{"compound": "SnGe5", "space_group": "P3m1", "system": "at 1.5 GPa", "method": "GFN1-xTB (tight binding)", "lowest Γ-point phonon frequency excluding acoustic modes (imaginary reported as negative) [cm-1]": 34.15}
{"compound": "Cu1 La1 Ni1 Sc1", "space_group": "Amm2, #38", "method": "PET-OMat-S (machine-learned potential)", "lowest Γ-point phonon frequency excluding acoustic modes (imaginary reported as negative) [cm-1]": 98.36}
{"compound": "Co2 Ge1 Ti1", "space_group": "Fm-3m, #225", "system": "(110) plane strained biaxially by -1%", "method": "r2SCAN meta-GGA", "lowest Γ-point phonon frequency excluding acoustic modes (imaginary reported as negative) [cm-1]": 216.1}
{"compound": "Mn4 Ru1 Ta1", "space_group": "F-43m, #216", "system": "(111) plane strained biaxially by -1%", "method": "DFT (PBEsol)", "lowest Γ-point phonon frequency excluding acoustic modes (imaginary reported as negative) [cm-1]": 114.5}
{"compound": "In3 Na1", "space_group": "I4/mmm, #139", "method": "PET-OMAD-S (machine-learned potential)", "lowest Γ-point phonon frequency excluding acoustic modes (imaginary reported as negative) [cm-1]": 80.75}
{"compound": "Li2AgBiI6", "space_group": "R3", "method": "r2SCAN meta-GGA", "lowest Γ-point phonon frequency excluding acoustic modes (imaginary reported as negative) [cm-1]": 18.01, "mean electronic dielectric constant ε∞": 4.974, "mean long-wavelength refractive index": 2.230, "extraordinary minus ordinary refractive index": -0.154}
{"compound": "ordered TiNbSe0.5S0.5", "space_group": "Imma, #74", "method": "r2SCAN+D3(BJ)", "lowest Γ-point phonon frequency excluding acoustic modes (imaginary reported as negative) [cm-1]": 71.35}
{"compound": "Ag1 Cu1 Sn8", "space_group": "C222, #21", "method": "MACE-MPA-0 (machine-learned potential)", "lowest Γ-point phonon frequency excluding acoustic modes (imaginary reported as negative) [cm-1]": 15.43}
{"compound": "ordered HgSe0.5S0.5", "space_group": "C2/m, #12", "method": "HSE06 hybrid DFT", "lowest Γ-point phonon frequency excluding acoustic modes (imaginary reported as negative) [cm-1]": -88.71}
{"compound": "ScSbSe", "space_group": "I4/mmm", "method": "SOGGA11", "lowest Γ-point phonon frequency excluding acoustic modes (imaginary reported as negative) [cm-1]": 22.61}
{"compound": "Fe1 Hf1 In1 Ir1", "space_group": "F-43m, #216", "system": "(110) plane strained biaxially by +2.4%", "method": "DFT (PBEsol)", "lowest Γ-point phonon frequency excluding acoustic modes (imaginary reported as negative) [cm-1]": 145.6}
{"compound": "As2 O6 Ra1", "space_group": "P-31m, #162", "method": "PET-MAD-S 1.6 (machine-learned potential)", "lowest Γ-point phonon frequency excluding acoustic modes (imaginary reported as negative) [cm-1]": 87.78}
{"compound": "Hf1 O4 Sr2", "space_group": "Pbam, #55", "system": "(001) plane strained biaxially by -3%", "method": "PET-OMat-S (machine-learned potential)", "lowest Γ-point phonon frequency excluding acoustic modes (imaginary reported as negative) [cm-1]": 49.61}
{"compound": "hexagonal zirconium monoxide", "space_group": "P-62m, #189", "system": "uniaxially strained by +1.6% along [1-100]", "method": "HSE12", "lowest Γ-point phonon frequency excluding acoustic modes (imaginary reported as negative) [cm-1]": 197.4}
{"compound": "Ca2V2O7", "space_group": "P-1", "method": "DFT (PBEsol)", "lowest Γ-point phonon frequency excluding acoustic modes (imaginary reported as negative) [cm-1]": 62.73, "mean electronic dielectric constant ε∞": 4.077, "mean long-wavelength refractive index": 2.019}
{"compound": "PdAu2Sn4", "space_group": "R-3m", "method": "SevenNet-0 (machine-learned potential)", "remark": "doubtful: it relaxed to a cell whose proportions differ from the given one's by over 8%", "lowest Γ-point phonon frequency excluding acoustic modes (imaginary reported as negative) [cm-1]": 28.54}
{"compound": "HfAlC2", "space_group": "P4/mmm", "system": "-1.2% uniaxial strain along [001]", "method": "HSE06 hybrid DFT", "lowest Γ-point phonon frequency excluding acoustic modes (imaginary reported as negative) [cm-1]": 193.8}
{"compound": "Cl3 I1 Pt1", "space_group": "C2/m, #12", "system": "(001) plane strained biaxially by +2.4%, remaining dimensions unchanged", "method": "r2SCAN+D3(BJ)", "lowest Γ-point phonon frequency excluding acoustic modes (imaginary reported as negative) [cm-1]": 48.56}
{"compound": "Nb1 V1 W2", "space_group": "Cmmm, #65", "method": "HSE06 hybrid DFT", "lowest Γ-point phonon frequency excluding acoustic modes (imaginary reported as negative) [cm-1]": 87.88}
{"compound": "Ca1 In2 O6 Sn1", "space_group": "R3, #146", "method": "r2SCAN meta-GGA", "lowest Γ-point phonon frequency excluding acoustic modes (imaginary reported as negative) [cm-1]": 135.3, "mean electronic dielectric constant ε∞": 4.058, "mean long-wavelength refractive index": 2.014, "extraordinary minus ordinary refractive index": -0.047}
{"compound": "Mo5 Nb2 Ta1", "space_group": "I4/mmm, #139", "system": "(001) plane strained biaxially by -1%", "method": "r2SCAN meta-GGA", "lowest Γ-point phonon frequency excluding acoustic modes (imaginary reported as negative) [cm-1]": 131.2}
{"compound": "Ni2 Sn1 Ta2", "space_group": "Cmmm, #65", "system": "fixed Zr2Ni2Sn cell", "method": "DFT (PBEsol)", "lowest Γ-point phonon frequency excluding acoustic modes (imaginary reported as negative) [cm-1]": 52.51}
{"compound": "Nb6 Ti1 Zr2", "space_group": "Fmmm, #69", "system": "3 GPa", "method": "PET-MAD-S 1.6 (machine-learned potential)", "lowest Γ-point phonon frequency excluding acoustic modes (imaginary reported as negative) [cm-1]": 72.51}
{"compound": "ordered Cd0.4Hg0.4Zn0.2Te", "space_group": "Imm2, #44", "method": "r2SCAN meta-GGA", "lowest Γ-point phonon frequency excluding acoustic modes (imaginary reported as negative) [cm-1]": 17.41, "average lattice thermal conductivity at 300 K [W/m-K]": 1.097, "mean κ_lat of the monoisotopic crystal at T = 300 K [W/m-K]": 1.104}
{"compound": "Bi1 Nb1 Ti1 V1", "space_group": "I4/mmm, #139", "system": "(100) plane strained biaxially by +1%", "method": "HSE06 hybrid DFT", "lowest Γ-point phonon frequency excluding acoustic modes (imaginary reported as negative) [cm-1]": 80.94}
{"compound": "Cu1 Li2", "space_group": "I4/mmm, #139", "system": "fixed Ag2Cu cell", "method": "HSE12s", "lowest Γ-point phonon frequency excluding acoustic modes (imaginary reported as negative) [cm-1]": 213.1}
{"compound": "ordered Mg0.25Cd0.25Zn0.5S", "space_group": "P-42m, #111", "system": "(001) plane strained biaxially by -1%", "method": "DFT-LDA", "lowest Γ-point phonon frequency excluding acoustic modes (imaginary reported as negative) [cm-1]": 63.05}
{"compound": "Ga2SbSe4", "space_group": "I4/m", "system": "on the lattice of Ga2SbS4", "method": "HSE06 hybrid DFT", "lowest Γ-point phonon frequency excluding acoustic modes (imaginary reported as negative) [cm-1]": -43.79}
{"compound": "Nb4Mo3Ni", "space_group": "Pmmm", "method": "MACE-MPA-0 (machine-learned potential)", "lowest Γ-point phonon frequency excluding acoustic modes (imaginary reported as negative) [cm-1]": 90.92}
{"compound": "F6 Ra1 Rb1", "space_group": "Pm-3, #200", "system": "uniaxially strained by -1% along [001]", "method": "DFT (PBEsol)", "lowest Γ-point phonon frequency excluding acoustic modes (imaginary reported as negative) [cm-1]": 67.41}
{"compound": "O6 Ta1 V1 Zr1", "space_group": "P4_2nm, #102", "method": "PET-OMat-S (machine-learned potential)", "lowest Γ-point phonon frequency excluding acoustic modes (imaginary reported as negative) [cm-1]": 52.02}
{"compound": "wurtzite gallium arsenide", "system": "shear strain of +4.5% between the [0001] and [11-20] directions", "method": "r2SCAN meta-GGA", "lowest Γ-point phonon frequency excluding acoustic modes (imaginary reported as negative) [cm-1]": 60.59}